{"formula": "gas-phase reaction SiHMe3 → SiMe3 + H", "xc": "a collision-limit estimate on PBE0-D3(BJ)", "remark": "not checked against measurements", "upper-limit estimate of log10(k∞ / s⁻¹) at T = 200 °C": -24.4, "upper-limit estimate of log10(k∞ / s⁻¹) at T = 300 °C": -17.1, "upper-limit estimate of log10(k∞ / s⁻¹) at T = 400 °C": -12.1}
{"formula": "gas-phase reaction GeMe3(OMe) → GeMe3 + OMe", "xc": "a collision-limit estimate on ωB97M(2)//PBE0-D3(BJ)", "remark": "not checked against measurements", "upper-limit estimate of log10(k∞ / s⁻¹) at T = 200 °C": -25.2, "upper-limit estimate of log10(k∞ / s⁻¹) at T = 300 °C": -17.5, "upper-limit estimate of log10(k∞ / s⁻¹) at T = 400 °C": -12.2}
{"formula": "gas-phase reaction W(CO)5(py) → W(CO)5 + pyridine", "case": "py: pyridine", "xc": "a collision-limit estimate on ωB97M(2)//PBE0-D3(BJ)", "remark": "not checked against measurements", "upper-limit estimate of log10(k∞ / s⁻¹) at T = 200 °C": 0.2, "upper-limit estimate of log10(k∞ / s⁻¹) at T = 300 °C": 3.5, "upper-limit estimate of log10(k∞ / s⁻¹) at T = 400 °C": 5.8}
{"formula": "gas-phase reaction [AlMe2(NEt2)]2 → 2 AlMe2(NEt2)", "xc": "a collision-limit estimate on CCSD(T)//PBE0-D3(BJ)", "remark": "not checked against measurements", "upper-limit estimate of log10(k∞ / s⁻¹) at T = 200 °C": -3.2, "upper-limit estimate of log10(k∞ / s⁻¹) at T = 300 °C": 0.9, "upper-limit estimate of log10(k∞ / s⁻¹) at T = 400 °C": 3.8}
{"formula": "gas-phase reaction ZnCl(hmds) → ZnCl + hmds", "case": "hmds: bis(trimethylsilyl)amido", "xc": "a collision-limit estimate on ωB97M(2)//PBE0-D3(BJ)", "remark": "not checked against measurements", "upper-limit estimate of log10(k∞ / s⁻¹) at T = 200 °C": -24.0, "upper-limit estimate of log10(k∞ / s⁻¹) at T = 300 °C": -16.4, "upper-limit estimate of log10(k∞ / s⁻¹) at T = 400 °C": -11.1}
{"formula": "gas-phase reaction Mo(EtCp)2H2 → Mo(EtCp)2H + H", "xc": "a collision-limit estimate on r2SCAN-D4//PBE0-D3(BJ)", "remark": "not checked against measurements", "upper-limit estimate of log10(k∞ / s⁻¹) at T = 200 °C": -13.4, "upper-limit estimate of log10(k∞ / s⁻¹) at T = 300 °C": -8.1, "upper-limit estimate of log10(k∞ / s⁻¹) at T = 400 °C": -4.3}
{"formula": "gas-phase reaction CuCp2 → CuCp + Cp", "xc": "a collision-limit estimate on ωB97M-V//PBE0-D3(BJ)", "remark": "not checked against measurements", "upper-limit estimate of log10(k∞ / s⁻¹) at T = 200 °C": -2.2, "upper-limit estimate of log10(k∞ / s⁻¹) at T = 300 °C": 1.4, "upper-limit estimate of log10(k∞ / s⁻¹) at T = 400 °C": 3.9}
{"formula": "gas-phase reaction Ag(hfac)(CNMe) → Ag(hfac) + CNMe", "case": "CNMe: methyl isocyanide, hfac: hexafluoroacetylacetonato", "xc": "a collision-limit estimate on PBE0-D3(BJ)", "remark": "not checked against measurements", "upper-limit estimate of log10(k∞ / s⁻¹) at T = 200 °C": 0.3, "upper-limit estimate of log10(k∞ / s⁻¹) at T = 300 °C": 3.2, "upper-limit estimate of log10(k∞ / s⁻¹) at T = 400 °C": 5.3}